Computed values

(2×1) phase of Cl-covered Si(001), band of the Ge-Cl stretch of Cl bonded to Ge (one mode per cell) at the reacting site before the step H(g) + Cl* → HCl(g) (at a surface Ge atom next to Ge), 2.4 nm² cell by r2SCAN+rVV10 -> harmonic wavenumber 405 cm-1
α-cristobalite SiO2(101) with 4.9 Si-CH3 per nm², band of the symmetric C-H stretch of CH3 bonded to Si (8 modes per cell), 1.6 nm² cell by r2SCAN+rVV10 (remark: such values missed their lab check in r2SCAN+rVV10) -> harmonic wavenumber (intensity-weighted mean) 3029 cm-1, anharmonic wavenumber (Morse estimate) 2903 cm-1, harmonic wavenumber with D in place of H 2177 cm-1